DFT results

| crystal | space group | theory | heat of formation [eV/atom] |
|---|---|---|---|
| rhombohedral ordered Cd0.25Mg0.75O | R-3m | r²SCAN | -2.55 |
| monoclinic Fe2Y2CGe2 | C2/m | MACE-MPA-0 (machine-learned potential) | -0.63 |